Relaxed structures from a DFT study of interstitial F at the Σ5 (310)[001] symmetric tilt grain boundary in rock-salt TiN

They can include metastable forms and reference structures, such as a clean host or a free molecule. Learned potentials proposed many of the starting structures, and made any amorphous part.

A periodic cell (1 F, 64 N and 64 Ti atoms), relaxed in r2SCAN:
129
Lattice="0 8.4644 8.4644 8.4644 0 8.4644 8.4644 8.4644 0" pbc="T T T"
F 1.063 1.052 1.056
N 4.252 4.247 2.117
Ti 2.133 4.257 2.129
N 6.334 6.328 2.118
Ti 6.322 8.446 2.126
N 2.283 2.28 2.277
N 8.302 8.296 2.279
N 4.252 2.118 4.246
Ti 0.003 4.24 4.239
N 2.124 4.248 4.247
Ti 4.242 4.237 4.236
N 6.353 4.228 4.227
N 4.234 6.347 4.227
Ti 6.345 6.338 4.237
N 8.463 6.328 4.247
N 6.334 8.457 4.246
N 10.585 8.46 4.23
Ti 6.342 10.578 4.238
N 8.466 10.579 4.229
Ti 2.133 2.13 4.254
Ti 8.453 8.445 4.255
N 6.335 2.117 6.328
N 4.233 4.228 6.347
Ti 6.344 4.237 6.336
N 8.463 4.247 6.327
Ti 0.003 6.335 6.335
N 2.123 6.327 6.327
Ti 4.242 6.338 6.337
N 6.353 6.347 6.347
N 10.585 6.348 6.348
Ti 2.133 8.447 6.318
N 4.253 8.457 6.328
Ti 10.583 8.461 6.342
N 12.697 8.46 6.348
Ti 4.243 10.578 6.336
N 6.354 10.579 6.348
Ti 8.468 10.578 6.343
N 8.466 12.691 6.348
Ti 8.467 6.354 6.352
Ti 6.359 8.461 6.354
N 8.469 8.463 6.357
N 10.582 10.576 6.357
Ti 12.692 10.579 6.352
Ti 10.583 12.686 6.353
N 8.305 2.278 8.297
N 2.283 8.295 8.295
Ti 6.324 2.128 8.447
Ti 8.451 4.256 8.445
Ti 2.136 6.319 8.444
Ti 4.262 8.446 8.446
N 6.334 4.247 8.457
N 10.586 4.231 8.459
N 4.253 6.328 8.457
Ti 10.585 6.345 8.46
N 12.696 6.348 8.459
Ti 6.358 6.354 8.459
N 8.469 6.358 8.462
N 6.363 8.463 8.462
Ti 8.464 8.46 8.459
N 10.584 8.461 8.46
Ti 12.702 8.461 8.461
N 14.816 8.46 8.46
N 4.234 10.579 8.46
Ti 6.349 10.578 8.461
N 8.468 10.578 8.461
Ti 10.587 10.579 8.458
N 12.687 10.576 8.462
Ti 4.246 12.703 8.461
N 6.355 12.69 8.46
Ti 8.466 12.694 8.461
N 10.582 12.682 8.462
Ti 12.692 12.686 8.46
Ti 6.34 14.8 8.46
N 8.466 14.809 8.46
Ti 6.341 4.239 10.578
N 8.465 4.231 10.579
Ti 4.246 6.336 10.577
N 6.355 6.349 10.579
Ti 8.466 6.345 10.578
N 10.582 6.358 10.576
Ti 12.691 6.354 10.578
N 4.235 8.46 10.577
Ti 6.348 8.461 10.577
N 8.467 8.462 10.578
Ti 10.588 8.459 10.58
N 12.687 8.463 10.576
Ti 4.263 10.593 10.593
N 6.364 10.576 10.576
Ti 8.464 10.58 10.579
N 10.584 10.578 10.578
Ti 12.702 10.578 10.578
N 14.816 10.579 10.579
Ti 6.359 12.686 10.579
N 8.469 12.682 10.576
Ti 10.585 12.695 10.577
N 12.697 12.691 10.579
Ti 8.452 14.783 10.593
N 10.585 14.808 10.579
Ti 16.851 10.66 10.657
Ti 10.666 16.841 10.662
Ti 6.352 6.343 12.696
N 8.466 6.348 12.69
Ti 10.582 6.353 12.685
Ti 4.245 8.462 12.703
N 6.354 8.46 12.69
Ti 8.467 8.46 12.695
N 10.582 8.463 12.681
Ti 12.691 8.462 12.685
Ti 6.358 10.579 12.685
N 8.469 10.576 12.681
Ti 10.585 10.579 12.695
N 12.697 10.579 12.69
Ti 8.467 12.687 12.686
N 10.584 12.69 12.69
Ti 12.701 12.695 12.695
N 14.81 12.699 12.698
Ti 10.582 14.799 12.704
N 12.705 14.805 12.698
Ti 6.343 8.46 14.801
N 8.466 8.459 14.808
Ti 8.454 10.593 14.783
N 10.585 10.58 14.808
Ti 10.584 12.705 14.799
N 12.704 12.699 14.804
Ti 14.814 12.696 14.807
Ti 12.701 14.807 14.808
N 14.81 14.805 14.804
Ti 10.661 10.662 16.844
Ti 16.851 16.844 16.843

A periodic cell (1 F, 64 N and 64 Ti atoms), relaxed in r2SCAN:
129
Lattice="0 8.4644 8.4644 8.4644 0 8.4644 8.4644 8.4644 0" pbc="T T T"
Ti 2.127 2.092 0.045
N 2.153 2.068 2.146
Ti 2.345 4.21 2.141
N 4.304 4.214 2.137
Ti 4.243 6.34 2.144
N 6.363 6.325 2.135
Ti 6.343 8.444 2.144
N 8.473 8.384 2.137
Ti 8.476 10.344 2.14
Ti 6.336 4.198 2.154
Ti 8.49 6.348 2.154
N 6.37 4.213 4.249
Ti 6.369 6.321 4.225
N 8.474 6.317 4.248
N 4.249 2.093 4.258
N 2.153 4.206 4.282
Ti 4.257 4.213 4.277
Ti 2.126 6.308 4.257
N 4.252 6.328 4.264
Ti 4.249 8.44 4.272
N 6.359 8.435 4.265
Ti 8.472 8.43 4.276
N 10.594 8.437 4.258
Ti 12.711 8.442 4.276
N 8.482 10.532 4.283
Ti 6.383 10.557 4.257
Ti 10.595 10.553 4.261
Ti 8.476 12.676 4.471
Ti 6.33 4.21 6.334
N 8.475 4.211 6.333
Ti 8.475 6.356 6.333
N 6.359 2.079 6.358
N 4.234 4.205 6.363
N 2.136 6.328 6.38
Ti 4.26 6.332 6.387
N 6.366 6.321 6.395
N 10.607 6.327 6.358
Ti 2.144 8.44 6.375
N 4.247 8.44 6.376
Ti 6.352 8.427 6.388
Ti 10.611 8.441 6.373
N 12.712 8.439 6.376
Ti 14.813 8.436 6.38
N 8.482 8.453 6.362
Ti 4.248 10.546 6.375
Ti 8.473 10.54 6.384
Ti 12.71 10.542 6.375
N 6.359 10.55 6.381
N 10.594 10.557 6.377
Ti 6.345 12.671 6.37
N 8.472 12.679 6.432
Ti 10.612 12.677 6.384
Ti 8.479 14.805 6.37
N 6.203 4.087 8.335
Ti 8.501 4.189 8.338
N 8.599 6.481 8.333
N 8.48 2.111 8.5
N 10.575 4.208 8.5
N 4.266 6.32 8.494
Ti 10.599 6.329 8.489
N 12.72 6.326 8.489
N 2.136 8.434 8.487
Ti 4.259 8.427 8.48
N 6.365 8.42 8.495
Ti 12.716 8.435 8.477
N 14.825 8.432 8.489
Ti 8.476 8.481 8.459
N 10.608 8.457 8.488
N 12.694 10.544 8.488
N 4.252 10.551 8.487
Ti 6.369 10.59 8.496
N 8.473 10.567 8.497
Ti 10.581 10.565 8.495
Ti 14.827 10.552 8.488
Ti 4.242 12.672 8.474
N 6.362 12.68 8.49
Ti 8.49 12.663 8.464
N 10.583 12.677 8.499
Ti 12.666 12.675 8.458
Ti 6.373 14.778 8.501
N 8.471 14.789 8.491
Ti 10.559 14.787 8.495
Ti 8.479 16.908 8.472
Ti 6.484 6.204 8.61
N 7.64 5.046 9.768
N 10.573 6.315 10.608
Ti 8.498 6.478 10.626
N 12.713 8.438 10.609
N 4.234 8.453 10.61
Ti 6.328 8.483 10.603
N 8.476 8.483 10.604
Ti 10.617 8.456 10.605
Ti 4.257 10.542 10.602
Ti 12.695 10.537 10.605
N 6.37 10.567 10.603
Ti 8.483 10.566 10.611
N 10.591 10.559 10.608
N 14.836 10.575 10.608
N 8.471 12.679 10.6
Ti 10.587 12.669 10.611
N 12.669 12.676 10.603
Ti 14.673 12.65 10.624
N 10.584 14.782 10.603
Ti 12.668 14.818 10.605
Ti 10.615 16.894 10.603
N 6.206 6.483 10.728
F 8.877 3.809 11.007
N 8.479 6.316 12.703
N 10.598 8.441 12.727
N 6.359 8.457 12.736
Ti 8.476 8.456 12.745
Ti 6.369 10.566 12.712
N 8.48 10.559 12.72
Ti 10.589 10.558 12.719
N 12.71 10.553 12.727
Ti 8.482 12.67 12.716
N 10.592 12.671 12.72
Ti 12.696 12.674 12.744
N 14.836 12.671 12.702
Ti 10.582 14.787 12.712
N 12.694 14.792 12.736
Ti 14.826 14.792 12.727
N 8.48 8.438 14.841
Ti 8.476 10.536 14.825
N 10.598 10.553 14.839
Ti 10.616 12.674 14.824
N 12.713 12.671 14.842
Ti 12.717 14.799 14.844
N 14.825 14.791 14.847

A periodic cell (1 F, 76 N and 76 Ti atoms), relaxed in r2SCAN with the first 16 atoms held:
153
Lattice="4.2322 6.6917 0 -4.2322 6.6917 0 0 0 26.7021" pbc="T T T"
N -2.116 6.313 0.647
N 2.116 6.313 0.647
Ti 0 6.265 0.688
Ti 0 12.957 0.688
Ti -2.116 4.108 1.06
Ti 2.116 4.109 1.06
N 0 4.242 1.181
N 0 10.934 1.181
N 0 0.896 25.522
N 0 7.588 25.522
Ti -2.116 7.455 25.643
Ti 2.116 7.455 25.643
Ti 0 2.919 26.014
Ti 0 9.611 26.014
N -2.116 9.66 26.055
N 2.116 9.659 26.055
Ti -0.001 2.378 2.129
N -2.116 9.034 2.089
N 2.116 9.034 2.089
Ti -0.001 9.071 2.132
N 0 0.321 2.57
Ti -2.117 7.033 2.567
N 0 7.013 2.57
Ti 2.116 7.033 2.567
N -2.116 5 3.262
Ti 0 5.005 3.265
N 2.116 5 3.262
Ti 0 11.698 3.268
N 0 3.004 3.994
Ti -2.116 9.716 4.027
N 0 9.697 3.998
Ti 2.115 9.716 4.027
Ti 0 0.95 4.607
Ti 0 7.642 4.61
N -2.116 7.674 4.627
N 2.116 7.674 4.627
Ti -2.119 5.691 5.319
N 0 5.665 5.286
Ti 2.119 5.691 5.319
N 0 12.356 5.294
N -2.117 3.675 5.987
Ti 0 3.659 5.962
N 2.117 3.675 5.987
Ti 0 10.35 5.96
N 0 1.658 6.636
Ti -2.117 8.348 6.632
Ti 2.117 8.348 6.633
N 0 8.357 6.64
N -2.117 6.337 7.282
N 2.117 6.337 7.282
Ti 0 6.361 7.301
Ti 0 13.049 7.318
Ti -2.121 4.32 7.946
N 0 4.337 7.948
Ti 2.121 4.321 7.946
N 0 11.043 7.99
Ti 0 2.371 8.675
N -2.114 9.03 8.652
N 2.114 9.03 8.652
Ti 0 9.067 8.677
Ti -2.122 6.984 9.248
Ti 2.122 6.984 9.248
N 0 0.319 9.29
N 0 7.017 9.264
Ti -0.001 4.999 9.937
N -2.127 5.007 9.999
N 2.127 5.006 9.998
Ti 0 11.695 10.016
N 0 2.994 10.674
Ti -2.104 9.692 10.728
N 0 9.707 10.732
Ti 2.105 9.692 10.729
Ti 0 7.624 11.14
Ti 0 0.956 11.17
N -2.11 7.674 11.204
N 2.11 7.674 11.204
N 0.001 5.724 11.806
N 0 12.484 12.162
Ti -2.131 5.967 12.265
Ti 2.131 5.967 12.266
Ti 0 3.751 12.55
Ti 0 10.454 12.641
N -2.101 3.708 12.686
N 2.1 3.708 12.686
F 0 5.173 13.956
N -2.089 7.08 14.002
N 2.089 7.08 14.002
Ti 0 0.433 14.055
Ti -0.001 7.252 14.162
Ti -2.128 9.304 14.414
Ti 2.128 9.304 14.414
N 0 2.435 14.567
N 0 9.207 14.586
N -2.107 4.345 15.511
N 2.106 4.345 15.512
Ti -0.001 11.014 15.534
Ti 0 4.236 15.604
Ti -2.107 6.374 15.979
Ti 2.106 6.375 15.979
N 0 13.066 15.959
N 0 6.416 16.062
Ti 0 1.665 16.697
N -2.119 8.378 16.691
Ti 0 8.411 16.72
N 2.118 8.378 16.691
N 0 10.399 17.416
Ti -2.124 3.659 17.452
N 0 3.67 17.477
Ti 2.123 3.658 17.452
N -2.117 5.708 18.048
N 2.117 5.708 18.048
Ti 0 12.432 18.021
Ti 0 5.758 18.059
N 0 1.018 18.721
N 0 7.717 18.724
Ti -2.122 7.686 18.751
Ti 2.122 7.686 18.751
Ti 0 3.026 19.389
N -2.116 9.701 19.424
Ti 0 9.714 19.379
N 2.115 9.701 19.424
Ti -2.115 5.025 20.068
N 0 5.024 20.069
Ti 2.115 5.025 20.068
N 0 11.717 20.056
Ti 0 0.332 20.744
N -2.116 7.04 20.712
Ti 0 7.023 20.747
N 2.116 7.04 20.712
N 0 2.33 21.419
Ti -2.115 9.049 21.385
N 0 9.028 21.408
Ti 2.115 9.049 21.385
N -2.117 4.339 22.074
Ti 0 4.309 22.087
N 2.117 4.339 22.074
Ti 0 11.002 22.09
Ti -2.118 6.379 22.672
N 0 6.363 22.705
Ti 2.118 6.379 22.672
N 0 13.053 22.704
Ti 0 1.667 23.437
N -2.116 8.355 23.439
Ti 0 8.362 23.434
N 2.116 8.355 23.439
Ti -2.115 3.693 24.138
N 0 3.673 24.132
Ti 2.116 3.693 24.138
N 0 10.365 24.131
N -2.116 5.695 24.61
Ti 0.001 5.731 24.568
N 2.116 5.695 24.61
Ti 0.001 12.421 24.568

A periodic cell (1 F, 76 N and 76 Ti atoms), relaxed in r2SCAN with the first 16 atoms held:
153
Lattice="4.2322 6.6917 0 -4.2322 6.6917 0 0 0 26.7021" pbc="T T T"
N -2.116 6.313 0.647
N 2.116 6.313 0.647
Ti 0 6.265 0.688
Ti 0 12.957 0.688
Ti -2.116 4.108 1.06
Ti 2.116 4.109 1.06
N 0 4.242 1.181
N 0 10.934 1.181
N 0 0.896 25.522
N 0 7.588 25.522
Ti -2.116 7.455 25.643
Ti 2.116 7.455 25.643
Ti 0 2.919 26.014
Ti 0 9.611 26.014
N -2.116 9.66 26.055
N 2.116 9.659 26.055
Ti -0.003 2.349 2.117
N -2.118 8.999 2.07
Ti -0.004 9.037 2.106
N 2.113 9 2.071
N -0.003 0.287 2.571
Ti -2.117 7.002 2.569
N -0.003 6.976 2.574
Ti 2.111 7.003 2.569
N 2.112 4.95 3.245
N -2.119 4.95 3.246
Ti -0.004 4.961 3.256
Ti -0.004 11.65 3.251
N -0.005 2.948 3.991
N -0.004 9.635 3.98
Ti -2.123 9.653 4.01
Ti 2.113 9.654 4.01
Ti -0.005 0.882 4.6
N -2.122 7.608 4.624
Ti -0.006 7.57 4.601
N 2.111 7.608 4.624
Ti -2.121 5.61 5.301
N -0.007 5.588 5.295
Ti 2.109 5.61 5.3
N -0.006 12.279 5.272
N -2.121 3.581 5.967
Ti -0.009 3.576 5.957
N 2.106 3.58 5.965
Ti -0.009 10.263 5.971
N -0.008 1.573 6.638
Ti -2.121 8.246 6.636
N -0.008 8.247 6.621
Ti 2.106 8.246 6.635
N -2.123 6.235 7.289
N 2.105 6.235 7.286
Ti -0.009 6.273 7.332
Ti -0.009 12.965 7.277
Ti -2.102 4.2 7.925
Ti 2.078 4.2 7.923
N -0.011 10.895 7.889
N -0.011 4.236 7.98
Ti -0.008 2.246 8.687
N -2.125 8.898 8.668
Ti -0.01 8.893 8.654
N 2.106 8.899 8.666
N -0.011 0.193 9.262
Ti -2.146 6.833 9.305
Ti 2.121 6.838 9.294
N -0.012 6.875 9.336
Ti -0.004 11.434 9.763
N 2.103 4.849 9.916
N -2.141 4.859 9.949
Ti -0.013 4.844 9.955
N -0.006 2.933 10.744
N -0.008 9.567 10.734
Ti -2.104 9.615 10.759
Ti 2.087 9.62 10.762
Ti -0.007 0.958 11.149
Ti -0.01 7.534 11.222
N -2.162 7.481 11.277
N 2.131 7.507 11.261
F -0.178 12.304 11.473
N 0.014 5.761 12.417
Ti -2.124 5.942 12.644
Ti 2.128 5.962 12.603
N -2.102 3.658 12.693
Ti 0.005 3.682 12.677
N 2.124 3.675 12.69
Ti 0.013 10.285 12.792
N 0.084 12.05 13.639
N 2.125 7.246 14.1
N -2.095 7.268 14.113
Ti 0.009 7.319 14.112
Ti 0.022 0.547 14.209
Ti -2.128 9.389 14.527
Ti 2.155 9.383 14.536
N 0.013 2.651 14.609
N 0.013 9.288 14.625
Ti 0.019 11.236 15.432
N -2.088 4.515 15.498
N 2.122 4.517 15.494
Ti 0.012 4.486 15.565
N 0.014 6.531 15.998
Ti 2.099 6.503 16.048
Ti -2.069 6.506 16.058
N 0.012 13.244 16.099
Ti 0.013 1.872 16.709
N -2.105 8.536 16.706
Ti 0.012 8.548 16.683
N 2.13 8.536 16.701
N 0.012 3.834 17.422
N 0.013 10.521 17.431
Ti -2.132 3.801 17.457
Ti 2.157 3.801 17.456
Ti 0.012 5.865 18.036
Ti 0.01 12.547 18.044
N -2.103 5.831 18.071
N 2.126 5.832 18.069
N 0.01 1.137 18.73
N 0.011 7.836 18.718
Ti -2.113 7.814 18.756
Ti 2.133 7.813 18.755
Ti 0.009 3.137 19.381
N -2.105 9.814 19.415
Ti 0.01 9.815 19.403
N 2.124 9.814 19.416
Ti -2.105 5.129 20.058
N 0.009 5.123 20.068
Ti 2.122 5.128 20.059
N 0.008 11.814 20.067
N -2.109 7.131 20.711
N 2.124 7.131 20.71
Ti 0.007 0.423 20.758
Ti 0.008 7.111 20.75
N 0.006 2.416 21.409
Ti -2.107 9.134 21.37
N 0.006 9.103 21.418
Ti 2.121 9.134 21.37
N -2.11 4.409 22.069
Ti 0.005 4.378 22.092
N 2.122 4.409 22.069
Ti 0.006 11.073 22.085
Ti -2.111 6.442 22.668
N 0.005 6.421 22.7
Ti 2.12 6.442 22.668
N 0.005 13.114 22.703
Ti 0.004 1.72 23.42
N -2.113 8.408 23.428
Ti 0.004 8.41 23.42
N 2.12 8.408 23.428
Ti -2.112 3.722 24.146
N 0.003 3.709 24.136
Ti 2.118 3.722 24.146
N 0.003 10.402 24.137
N -2.114 5.726 24.599
N 2.119 5.727 24.599
Ti 0.003 5.76 24.556
Ti 0.003 12.452 24.555

A periodic cell (1 F, 76 N and 76 Ti atoms), relaxed in r2SCAN with the first 16 atoms held:
153
Lattice="4.2322 6.6917 0 -4.2322 6.6917 0 0 0 26.7021" pbc="T T T"
N -2.116 6.313 0.647
N 2.116 6.313 0.647
Ti 0 6.265 0.688
Ti 0 12.957 0.688
Ti -2.116 4.108 1.06
Ti 2.116 4.109 1.06
N 0 4.242 1.181
N 0 10.934 1.181
N 0 0.896 25.522
N 0 7.588 25.522
Ti -2.116 7.455 25.643
Ti 2.116 7.455 25.643
Ti 0 2.919 26.014
Ti 0 9.611 26.014
N -2.116 9.66 26.055
N 2.116 9.659 26.055
Ti 0.004 2.352 2.116
N -2.114 9.006 2.075
Ti -0.002 9.046 2.121
N 2.118 9.006 2.076
N 0.002 0.291 2.572
Ti -2.115 7.006 2.563
N 0.001 6.984 2.57
Ti 2.119 7.007 2.564
N -2.114 4.963 3.254
Ti 0 4.967 3.253
N 2.119 4.962 3.251
Ti 0.005 11.66 3.254
N 0.003 2.954 3.979
N 0.003 9.649 3.987
Ti -2.112 9.665 4.019
Ti 2.119 9.668 4.015
Ti 0.004 0.894 4.604
N -2.111 7.62 4.624
Ti 0.004 7.588 4.599
N 2.12 7.618 4.624
Ti -2.114 5.63 5.32
N 0.006 5.601 5.277
Ti 2.123 5.617 5.306
N 0.003 12.292 5.289
Ti 0.001 3.58 5.946
Ti 0.012 10.274 5.947
N -2.111 3.597 5.965
N 2.123 3.602 5.969
N 0.005 1.577 6.633
Ti -2.109 8.286 6.633
N 0.007 8.278 6.637
Ti 2.122 8.279 6.637
N -2.113 6.253 7.279
Ti 0.022 6.276 7.287
N 2.123 6.253 7.263
Ti -0.011 12.963 7.325
Ti -2.114 4.208 7.912
N 0.009 4.234 7.937
Ti 2.122 4.223 7.913
N 0.011 10.946 7.979
Ti 0.03 2.245 8.673
N -2.109 8.917 8.68
N 2.12 8.922 8.656
Ti -0.015 8.98 8.693
Ti -2.117 6.812 9.188
Ti 2.141 6.847 9.23
N -0.005 6.921 9.249
N 0.019 0.223 9.32
N -2.126 4.886 9.927
Ti -0.074 4.881 9.939
N 2.153 4.883 9.917
Ti 0.062 11.599 10.027
N 0.02 2.857 10.7
N -0.017 9.581 10.745
Ti 2.104 9.66 10.729
Ti -2.097 9.785 10.65
Ti 0.169 7.464 11.144
Ti -0.176 0.794 11.231
N 2.116 7.527 11.24
F -2.087 7.613 11.183
N 0.176 5.616 11.652
N -0.058 12.395 12.211
Ti 0.049 3.626 12.648
Ti 1.993 5.842 12.561
Ti -0.059 10.356 12.647
N -2.13 3.508 12.707
N 2.11 3.626 12.687
Ti -2.071 5.316 13.566
N -0.088 5.272 13.786
Ti 0 0.551 14.098
N 2.096 7.169 14.076
N -2.127 7.253 14.083
Ti -0.034 7.209 14.242
Ti -2.113 9.269 14.526
N -0.009 2.518 14.623
Ti 2.078 9.219 14.566
N -0.016 9.283 14.623
N -2.14 4.522 15.404
Ti 0.048 4.425 15.474
N 2.114 4.466 15.499
Ti -0.068 11.148 15.524
N -0.02 13.192 16.017
Ti -2.156 6.539 16.145
N -0.013 6.521 16.125
Ti 2.131 6.48 16.055
Ti -0.025 1.804 16.711
N -2.128 8.518 16.715
Ti 0.004 8.541 16.727
N 2.104 8.503 16.686
Ti -2.11 3.795 17.391
N -0.005 10.504 17.419
N -0.01 3.793 17.457
Ti 2.096 3.765 17.465
Ti -0.009 12.521 18.038
N -2.126 5.801 18.085
Ti -0.005 5.831 18.064
N 2.109 5.802 18.075
N -0.01 1.117 18.73
N -0.007 7.808 18.738
Ti -2.119 7.79 18.757
Ti 2.103 7.797 18.751
Ti -0.005 3.109 19.41
N -2.124 9.793 19.428
Ti -0.006 9.806 19.388
N 2.109 9.802 19.397
Ti -2.121 5.107 20.051
N -0.006 5.104 20.075
Ti 2.109 5.112 20.07
N -0.007 11.797 20.068
N -2.121 7.113 20.718
N 2.11 7.117 20.711
Ti -0.01 0.407 20.751
Ti -0.001 7.099 20.757
N -0.005 2.396 21.421
Ti -2.121 9.119 21.38
N -0.004 9.093 21.41
Ti 2.112 9.11 21.386
N -2.122 4.396 22.067
Ti -0.011 4.368 22.081
N 2.113 4.395 22.075
Ti 0.001 11.06 22.087
Ti -2.121 6.433 22.679
N -0.003 6.412 22.706
Ti 2.115 6.428 22.671
N -0.003 13.102 22.703
Ti -0.002 1.709 23.42
N -2.119 8.397 23.435
Ti -0.003 8.406 23.419
N 2.113 8.398 23.432
Ti -2.118 3.717 24.147
N -0.002 3.704 24.137
Ti 2.115 3.717 24.147
N -0.002 10.395 24.135
N -2.118 5.718 24.605
N 2.114 5.72 24.604
Ti -0.002 5.755 24.558
Ti -0.001 12.445 24.56

A periodic cell (76 N and 76 Ti atoms), relaxed in r2SCAN with the first 16 atoms held:
152
Lattice="4.2322 6.6917 0 -4.2322 6.6917 0 0 0 26.7021" pbc="T T T"
N -2.116 6.313 0.647
N 2.116 6.313 0.647
Ti 0 6.265 0.688
Ti 0 12.957 0.688
Ti -2.116 4.108 1.06
Ti 2.116 4.109 1.06
N 0 4.242 1.181
N 0 10.934 1.181
N 0 0.896 25.522
N 0 7.588 25.522
Ti -2.116 7.455 25.643
Ti 2.116 7.455 25.643
Ti 0 2.919 26.014
Ti 0 9.611 26.014
N -2.116 9.66 26.055
N 2.116 9.659 26.055
Ti 0.002 2.353 2.118
N -2.115 9.007 2.075
Ti -0.002 9.047 2.123
N 2.117 9.007 2.076
N 0.001 0.293 2.572
Ti -2.117 7.008 2.565
N 0 6.985 2.57
Ti 2.118 7.009 2.566
N -2.115 4.964 3.259
Ti -0.001 4.969 3.254
N 2.118 4.962 3.255
Ti 0.003 11.661 3.255
N 0.001 2.957 3.981
Ti -2.114 9.668 4.017
N 0.001 9.651 3.989
Ti 2.117 9.666 4.021
Ti 0.001 0.895 4.607
N -2.114 7.623 4.628
Ti 0.003 7.588 4.602
N 2.118 7.622 4.625
Ti -2.117 5.631 5.312
N 0.003 5.602 5.28
Ti 2.12 5.632 5.305
N 0.002 12.294 5.293
Ti 0.004 3.584 5.947
Ti 0.004 10.277 5.947
N -2.114 3.605 5.971
N 2.12 3.606 5.973
N 0.001 1.581 6.634
Ti -2.111 8.28 6.641
N 0.004 8.282 6.639
Ti 2.118 8.285 6.633
N 2.121 6.247 7.268
N -2.115 6.262 7.297
Ti 0.006 6.282 7.294
Ti -0.003 12.968 7.333
Ti -2.115 4.218 7.919
N 0.004 4.237 7.944
Ti 2.117 4.207 7.938
N 0.007 10.947 7.985
Ti 0.017 2.242 8.675
N -2.114 8.921 8.661
N 2.116 8.924 8.657
Ti -0.011 8.98 8.693
Ti -2.125 6.862 9.22
Ti 2.141 6.851 9.226
N 0.012 0.219 9.322
N -0.002 6.921 9.251
N -2.126 4.888 9.924
N 2.148 4.867 9.911
Ti -0.062 4.875 9.953
Ti 0.048 11.598 10.04
N 0.011 2.859 10.703
N -0.011 9.585 10.744
Ti -2.1 9.709 10.677
Ti 2.101 9.653 10.734
Ti 0.145 7.477 11.131
Ti -0.165 0.804 11.222
N 2.111 7.529 11.225
N 0.147 5.636 11.661
N -0.053 12.399 12.213
Ti 1.984 5.835 12.557
Ti -0.06 10.35 12.649
N -2.128 3.506 12.706
Ti 0.054 3.614 12.652
N 2.112 3.639 12.688
Ti -2.056 5.327 13.537
N -0.065 5.271 13.785
Ti 0.007 0.549 14.085
N 2.101 7.172 14.069
N -2.12 7.25 14.086
Ti -0.028 7.207 14.234
Ti -2.108 9.272 14.513
N -0.005 2.516 14.618
Ti 2.083 9.222 14.555
N -0.011 9.284 14.618
N -2.134 4.524 15.391
Ti 0.048 4.423 15.47
N 2.119 4.464 15.496
Ti -0.057 11.149 15.52
Ti 2.137 6.479 16.047
N -0.016 13.191 16.009
Ti -2.151 6.535 16.138
N -0.008 6.521 16.121
Ti -0.02 1.801 16.703
N -2.123 8.515 16.71
Ti 0.008 8.541 16.72
N 2.109 8.502 16.681
Ti -2.104 3.794 17.389
N -0.001 10.504 17.414
N -0.004 3.792 17.455
Ti 2.099 3.762 17.459
Ti -0.006 12.521 18.034
N -2.122 5.801 18.079
Ti 0 5.832 18.061
N 2.113 5.802 18.07
N -0.006 1.116 18.726
N -0.003 7.807 18.734
Ti 2.106 7.796 18.748
Ti -2.115 7.789 18.755
Ti -0.001 3.108 19.406
N -2.12 9.793 19.424
Ti -0.002 9.805 19.384
N 2.113 9.802 19.393
Ti -2.118 5.107 20.046
N -0.002 5.104 20.071
Ti 2.112 5.112 20.067
N -0.004 11.797 20.064
Ti -0.007 0.407 20.748
N -2.119 7.113 20.716
N 2.113 7.117 20.708
Ti 0.002 7.098 20.754
N -0.002 2.396 21.418
Ti -2.118 9.119 21.377
N -0.001 9.093 21.406
Ti 2.115 9.11 21.382
N -2.119 4.397 22.065
Ti -0.008 4.368 22.078
N 2.115 4.395 22.072
Ti 0.003 11.059 22.085
Ti -2.12 6.433 22.676
N -0.002 6.412 22.703
Ti 2.117 6.428 22.669
N -0.001 13.102 22.701
Ti -0.001 1.71 23.418
N -2.117 8.397 23.433
Ti -0.001 8.406 23.418
N 2.114 8.399 23.429
Ti -2.117 3.717 24.146
N -0.001 3.704 24.136
Ti 2.116 3.717 24.146
N -0.001 10.395 24.134
N -2.117 5.719 24.602
N 2.115 5.721 24.602
Ti -0.001 5.755 24.557
Ti 0 12.445 24.558
